Calculated properties

With DFT (r2SCAN), we obtain for Mg<sub>4</sub>Cu<sub>15</sub>Ag<sub>5</sub>CdZn<sub>15</sub> (#166) a density of 8.03 g/cc, an energy relative to the most stable decomposition products of 95 meV/atom, an atomisation energy per atom of 2.60 eV/atom and a density of states at the Fermi level of 0.25 per eV per atom.
Calculations on the scandium boride ScB<sub>12</sub> (#121) with DFT (r2SCAN) yield a bulk modulus K of 223 GPa.
Calculations on the (21-30) surface plane of wurtzite FeN (spin polarization neglected) with DFT (PBEsol) yield a WF of 4.81 eV.
Calculations on LiMgTi<sub>2</sub>TaC<sub>2</sub>O<sub>3</sub> (#160) with r2SCAN with the coupling to phonons yield a γ (r2SCAN) of 4.69 mJ/(mol K²).
Calculations on the protactinium thallium carbide Pa<sub>2</sub>TlC (#166) with DFT (r2SCAN) yield a rigidity modulus of 39 GPa and a Young's modulus (Y) of 102 GPa.
Calculations on the praseodymium nickel arsenide Pr<sub>2</sub>NiAs<sub>2</sub> (#194) with DFT (r2SCAN) yield a lowest principal value of ρ<sub>e</sub>-ph at 300 K from the r2SCAN functional of 47.45 μΩ cm.
With an optimally tuned hybrid (PBE-based), we obtain for Sc<sub>2</sub>Si<sub>4</sub>O<sub>11</sub> (#15) a calculated band gap indirectness (E<sub>dir</sub> − E<sub>g</sub>) from the optimally tuned hybrid of 0.17 eV, a tuned percentage of short-range HF exchange of 35.2 % and a spread Ω of the Wannier function used in the optimal tuning of 0.90 Å².
With DFT (r2SCAN), we obtain for the Mg-Ru-Sn compound MgRuSn<sub>4</sub> (#140) a density of 7.68 g/cc, an energy relative to the most stable decomposition products of -18 meV/atom, an atomisation energy per atom of 3.68 eV/atom and a density of states at the Fermi level of 0.22 per eV per atom.
Calculations on Al2S3 (Imm2) (temperature: 300) with Boltzmann equation in PET-MAD, on a structure that the potential relaxed and DFT didn't yield an average lattice thermal conductivity at 300 K from the Boltzmann transport equation with a machine-learned potential of 18.31 W/(m·K), a κ<sub>ph</sub> at 300 K along the most thermally conductive direction, from the BTE using a machine learning potential (MLP) of 28.54 W/(m·K), a lattice thermal conductivity along the least conductive direction at 300 K (BTE, machine-learned potential) of 12.19 W/(m·K), a κ<sub>ph</sub> anisotropy ratio (max/min, 300 K, MLFF + BTE) of 2.34, a directionally averaged lattice thermal conductivity κ<sub>L</sub> of the isotopically pure crystal at 300 K from the phonon BTE with an ML potential of 18.54 W/(m·K) and a mean frequency-normalised phonon linewidth at 300 K from MLIP-based Boltzmann transport of 0.72 %.
Calculations on the Ba-Al-Bi compound Ba<sub>3</sub>Al<sub>2</sub>Bi<sub>4</sub> (#15) (temperature: 900, bands: hse06, carriers: holes, doping: 19) with r2SCAN's bands fitted to HSE06's (with spin-orbit coupling) yield a HSE06+SOC band gap of the bands used of 0.32 eV.
Calculations on Sc<sub>2</sub>AsSe (#166) (spin-orbit: if heavy) with DFT (r2SCAN) yield a phonon-limited resistivity at 300 K along the most conductive direction (r2SCAN, with any spin-orbit correction) of 17.67 μΩ cm, a r2SCAN electrical resistivity anisotropy ratio (max/min, including any SOC correction) of 1.25, a ρ<sub>ph</sub>(77 K) from Ziman's resistivity formula of 2.25 μΩ cm, a d ln ρ<sub>e</sub>-ph/dT at T = 300 K (r2SCAN, SOC-corrected where applicable) of 0.377 % per K, a τ<sub>Drude</sub> (300 K, r2SCAN, SOC-corrected where applicable) of 12.4 fs and a plasma frequency (r2SCAN, with any SOC correction) of 4.56 eV.
Calculations on the copper cadmium zinc oxide Cu<sub>4</sub>CdZnO<sub>8</sub> (#13) with DFT (r2SCAN) yield a largest principal value of the r2SCAN BTE lattice thermal conductivity tensor at 300 K of 2.55 W/(m·K).